Simulation summary

DFT-r2SCAN gives Ba$_{2}$SrAg (Cmcm) an atomic volume of 47.8 Å3/atom.
DFT-r2SCAN predicts that Ba$_{2}$SiO$_{2}$S$_{2}$ (P2$_{1}$/m) has a conduction-band effective mass of 0.71 m_0.